PBEsol+DMFT on the frontier bands at 600 K with J = 0.64 eV, paramagnetic predicts that CaLaV2O6 (space group R32) (j: 0.64, bands: pbesol, kelvin: 600) has a paramagnet's gap by DMFT on the frontier bands of 0.0 eV, a mass enhancement by DMFT on the frontier bands of 2.6, an electronic heat capacity coefficient γ by DMFT on the frontier bands, per formula unit of 30.0 mJ/(mol K²), a paramagnet's lasting local moment along one axis by DMFT on the frontier bands of 1 μB and an instantaneous local moment along one axis by DMFT on the frontier bands of 1.45 μB.
PBEsol+DMFT on the frontier bands at 600 K, paramagnetic predicts that AgTiF6 (space group P-1) (kelvin: 600) has a paramagnet's gap by DMFT on the frontier bands of 3.0 eV, a paramagnet's lasting local moment along one axis by DMFT on the frontier bands of 1 μB and an instantaneous local moment along one axis by DMFT on the frontier bands of 1 μB.
r2SCAN+DMFT on the frontier bands at 600 K, paramagnetic gives Li2CrF6 (space group P4_2/mnm) (bands: r2scan, kelvin: 600) a paramagnet's gap by DMFT on the frontier bands of 5.4 eV and a paramagnet's lasting local moment along one axis by DMFT on the frontier bands of 2 μB.
PBEsol+DMFT on the frontier bands at 600 K, paramagnetic predicts that Cu3Hg(OH)6Cl2 (space group R-3m) (kelvin: 600) has a paramagnet's gap by DMFT on the frontier bands of 2.2 eV, a paramagnet's lasting local moment along one axis by DMFT on the frontier bands of 1 μB and an instantaneous local moment along one axis by DMFT on the frontier bands of 0.99 μB.
r2SCAN+DMFT on the frontier bands at 600 K, paramagnetic gives SrMn2O4 (space group Ama2) (bands: r2scan, kelvin: 600) a paramagnet's gap by DMFT on the frontier bands of 4.2 eV and a paramagnet's lasting local moment along one axis by DMFT on the frontier bands of 4 μB.
PBEsol+DMFT on the frontier bands at 600 K, paramagnetic predicts that MnB2O4 (space group C2/c) (kelvin: 600) has a paramagnet's gap by DMFT on the frontier bands of 6.1 eV, a paramagnet's lasting local moment along one axis by DMFT on the frontier bands of 5 μB and an instantaneous local moment along one axis by DMFT on the frontier bands of 4.99 μB.
r2SCAN+DMFT on the frontier bands at 600 K, paramagnetic predicts that LiCuO2 (space group Fd-3m) (bands: r2scan, kelvin: 600) has a paramagnet's gap by DMFT on the frontier bands of 2.7 eV and a paramagnet's lasting local moment along one axis by DMFT on the frontier bands of 2 μB.
r2SCAN+DMFT on the frontier bands at 600 K, paramagnetic gives YCrO4 (space group I41/amd) (bands: r2scan, kelvin: 600) a paramagnet's gap by DMFT on the frontier bands of 2.8 eV, a paramagnet's lasting local moment along one axis by DMFT on the frontier bands of 1 μB and an instantaneous local moment along one axis by DMFT on the frontier bands of 1 μB.